Simulation summary

| Compound | System | Method | Remark | Result |
|---|---|---|---|---|
| gas-phase dissociative electron attachment e⁻ + GeH2Et → GeH2⁻ + C2H5 | - | CCSD(T)//ωB97X-D3(BJ) | not checked against measurements | thermochemical onset at 0 K 0.95 eV |
| polar orthorhombic (Pca21) ZrO2 with Te on 3.12% of the cation sites | stress-free, one quasi-random Zr31TeO64 cell, uniform polarization reversal through the tetragonal structure | DFT-PBEsol | not checked against measurements | energy barrier to polarisation reversal, ΔE_b 47.6 meV per formula unit; relative energy of the reversed state (initial state = 0, dopants not redistributed) 0.2 meV per formula unit; P_s = ΔP/2 along the c axis 52.4 μC cm⁻² |
| wet-etch step in which aqueous F⁻ breaks the Hf-O bond of the HfO₂ cluster model Hf(OH)₃-OHf(OH)₃ | 1 further explicit water, etchant at 1 mol/L, a path on which the metal first binds the new group | PBE0-D3(BJ)/SMD//B3LYP-D4 | this method missed its lab check; the metal has fewer neighbors than in many solids, so may react far more easily than its film; the metal may hold too few waters; with so few waters the separated reactants lie too high, so the etchant seems too reactive; ωB97M-V's barriers on metals are below measured ones; forms with a further bridge, which can be much lower, were left out | overall free-energy barrier ΔG‡ (25 °C, largest climb from the reactants or any earlier minimum) 60.5 kJ mol⁻¹; log10(k_Eyring/s⁻¹) per bond at 25 °C with 1 mol/L etchant 2.2 |
| carbon-doped oxide (SiCOH) with two CH3 for every three Si (amorphous Si₂₇C₁₈O₄₅H₅₄ model) | reaction Si-O + HCl → Si-Cl + H-O of one molecule with one Si-O bond, a single typical 1.62 Å bond between the attacked Si (bound to 4 O) and the leaving O (bound to 2 Si, bond angle 139°) | rev-vdW-DF2 on r²SCAN+rVV10 geometries | not checked against measurements; the glass is a bond-switching model | E(pre-reaction complex) − E(empty glass) − E(free molecule) -0.37 eV |